Formula	Space group	Case	Theory	Remark	Substitution energy [eV]
PbLiBr3	P2_1/m, No. 11	substitutional Ga on the Pb site, site fraction 1/6	r²SCAN	-	1.60
ordered Cd0.5Hg0.5S	I-42d, No. 122	substitutional In on the Cd site, site fraction 1/8	r²SCAN	-	0.44
CuRh6Mg5	C2/m, No. 12	substitutional Fe on the Rh site (next to 2 Cu, 6 Mg and 6 Rh), site fraction 1/12	r²SCAN+rVV10	-	0.57
ZnAu7	Fm-3m, No. 225	substitutional Hg on the Zn site, site fraction 1/4	PBEsol	-	0.45
GaCrTaC	P-3m1, No. 164	substitutional Ge on the C site (next to 6 Cr), site fraction 1/8	PBEsol	-	2.57
chalcopyrite silver aluminium selenide	-	substitutional Te on the Se site, site fraction 1/16	SevenNet-l3i5 (machine-learned potential)	-	0.61
Ag2Au5Mg	C2/m, No. 12	substitutional Zn on the Mg site, site fraction 1/4	r²SCAN	-	1.11
AgAuZrMg	F-43m, No. 216	substitutional Nb on the Zr site, site fraction 1/8	r²SCAN	-	1.46
Fe3Mn5	Cmmm, No. 65	substitutional Al on the Fe site (next to 4 Fe and 8 Mn), site fraction 1/12	PET-OMat-S (machine-learned potential)	-	-0.35
In3Ga5P2As6	P1	Si substituting for In (site 3 of 3), 1 in 6	LDA	doubtful: it includes the strain energy of another functional's geometry	0.70
tungsten digermanide (WGe2)	I4/mmm, No. 139	substitutional Cu on the Ge site, site fraction 1/18	HSE06	doubtful: it includes the strain energy of another functional's geometry	0.78
Tl5Te2Br	I4/mcm, No. 140	substitutional S on the Br site, site fraction 1/4	r²SCAN	-	1.55
alpha-AuTi	-	substitutional Co on the Ti site, site fraction 1/16	PET-OMat-S (machine-learned potential)	-	1.42
Mg2Zn6S7Se	P3m1	Cl substituting for S (site 4 of 7), 1 in 21	HSE06	-	2.00
Mo5V3	P4/mmm, No. 123	substitutional Ti on the vanadium site (site 1 of 2), site fraction 1/12	PBEsol	-	-0.04
B6As5Sb	Pm, No. 6	substitutional Al on the B site (site 6 of 6), site fraction 1/24	r²SCAN	-	0.51
delafossite PdCoO2	R-3m	Ca substituting for Pd, 1 in 7	HSE06	-	-2.49
Sr4SbTe3	Pm-3m	Pb substituting for Sb, 1 in 4	r²SCAN	-	1.09
CdI2-type nickel dioxide	-	substitutional In on the Ni site, site fraction 1/9	r²SCAN+rVV10	-	0.93
V2Te	P4/nmm, No. 129	substitutional I on the Te site, site fraction 1/8	vdW-DF2	-	0.44
Rb3RhH6	Fm-3m	Cs substituting for Rb (6-fold site), 1 in 12	r²SCAN	-	0.21
FeZr3	P4/mmm, No. 123	substitutional Mn on the Fe site, site fraction 1/8	r²SCAN	doubtful	-0.04
stannite HgCu2GeS4	-	substitutional Si on the Hg site, site fraction 1/4	r²SCAN	-	0.83
AlCuAu	Ama2, No. 40	substitutional Pd on the Au site, site fraction 1/12	optPBE-vdW	doubtful: it includes the strain energy of another functional's geometry	-0.70
Bi2Ge3O9	P6_3/m, No. 176	substitutional Se on the Ge site, site fraction 1/6	r²SCAN+rVV10	-	4.30
AlGa8Ni6	R-3, No. 148	substitutional Ge on the Ga site (6-fold site), site fraction 1/16	LDA	doubtful: it includes the strain energy of another functional's geometry	0.45
HfZr4NbN6	P3m1	C substituting for N (site 5 of 6), 1 in 18	HSE06	doubtful	0.83
Ag4Ti	C2/m, No. 12	substitutional Sc on the Ti site, site fraction 1/6	optB88-vdW	doubtful: it includes the strain energy of another functional's geometry	-1.45
ZnCuNiSr	R3m, No. 160	substitutional Al on the Zn site, site fraction 1/8	HSE06	doubtful: it includes the strain energy of another functional's geometry	-0.62
Al3Ga5P3As5	P3m1, No. 156	substitutional Si on the Ga site (site 1 of 5), site fraction 1/15	LDA	doubtful: it includes the strain energy of another functional's geometry	1.27
MoWTa2Se8	P3m1, No. 156	substitutional Nb on the Ta site (site 2 of 2), site fraction 1/6	HSE06+D3(BJ)	doubtful: it includes the strain energy of another functional's geometry	-0.09
ZnScMg2	P4mm, No. 99	substitutional Al on the Zn site, site fraction 1/8	LDA	doubtful: it includes the strain energy of another functional's geometry	0.09